DFT results

| crystal | space group | system | method | remark | result | lab value |
|---|---|---|---|---|---|---|
| tetragonal SrPd₂As₂ | I4/mmm | - | r2SCAN+rVV10 | - | density of electronic states g(E) within roughly 0.4 eV on either side of the Fermi level 0.416 states/eV per atom | - |
| rh-indium oxide | - | (0001)-oriented surface, 7.4 Å slab | HSE06@PBE | - | calculated VBM–CBM gap 2.84 eV | bulk In2O3 (corundum type, R-3c): band gap 3.0 eV (approximate) |
| rhombohedral BiRuO₃ | R3c | Sn_Bi, site fraction 1/6 | DFT (PBEsol) | doubtful | density of electronic states g(E) within roughly 0.4 eV on either side of the Fermi level 0.528 states/eV per atom | - |
| cubic antiperovskite Ca₃NSb | - | - | PET-OMat-S+D3(BJ) (machine-learned potential) | - | G_VRH 55.35 GPa; Young's modulus (Voigt–Reuss–Hill average) 128.4 GPa; stiffness matrix element C11 139.9 GPa; stiffness matrix element C12 24.29 GPa; stiffness matrix element C44 53.77 GPa | - |
| trigonal Ga₂AlP₂Sb | P3m1 | neutral Sbᵢ, 24-atom cell, μi = μi(pure element) | r2SCAN+rVV10 | doubtful: it includes the strain energy of another functional's geometry | formation enthalpy 4.49 eV | - |
| K4Ag2SbAs | Amm2 | - | r2SCAN meta-GGA | doubtful: it includes the strain energy of another functional's geometry | ΔHf -0.50 eV/atom | - |
| tetragonal SnCuO₂ | P4mm | sheet, thickness of 4 layers | r2SCAN+D3(BJ) | doubtful | work function 5.22 eV | - |
| triclinic CdZn₅Te₆ | P1 | neutral V_Te (site 3 of 6), 24-atom cell, μi = μi(pure element) | DFT-LDA | doubtful: it includes the strain energy of another functional's geometry | formation enthalpy 3.45 eV | - |
| cubic HfCoSi | F4̄3m | - | PET-OMat-S (machine-learned potential) | - | lowest zone-center optical phonon frequency (negative if imaginary) 199.9 cm^-1 | - |
| Ga2AlInO6 | R3 | - | HSE06+D3(BJ) | - | calculated VBM–CBM gap 4.15 eV | - |
| TiMoN2O2 | C2/m | - | DFT (PBEsol) | without LO-TO splitting | highest-frequency Γ mode without LO–TO splitting 968 cm^-1 | - |
| monoclinic ordered Ta₀.₅Nb₀.₅C | C2/m | (010)-oriented surface, 14.2 Å slab | DFT (PBE) | - | density of electronic states g(E) within roughly 0.2 eV on either side of the Fermi level 0.424 states/eV per atom | - |
| tetragonal HfZrSiGeO₈ | I4̄m2 | - | MACE-MPA-0 (machine-learned potential) | - | G_VRH 86.21 GPa; Young's modulus (Voigt–Reuss–Hill average) 226.2 GPa; stiffness matrix element C11 348.4 GPa; stiffness matrix element C12 72.74 GPa; stiffness matrix element C13 140.8 GPa; stiffness matrix element C33 432.0 GPa | - |
| D022 zirconium trialuminide | - | (100)-oriented surface, 4.0 Å slab | DFT (PBE) | - | avg. NN distance rNN 2.738 Å; film thickness (nucleus to nucleus) 2.258 Å; closest atom–atom distance 2.702 Å | - |
| cubic ZrPtGe | F4̄3m | Lu_Zr, site fraction 1/8 | DFT (PBEsol) | - | substitution energy E_sub 0.51 eV | - |
| hexagonal TaW₂Mo₂N₅ | P6̄m2 | Nb_W, site fraction 1/8 | r2SCAN meta-GGA | doubtful: the cells may differ in a second way, such as a distortion that only some of them made, so their differences needn't come from the stated change | density of electronic states g(E) within roughly 0.4 eV on either side of the Fermi level 0.429 states/eV per atom | - |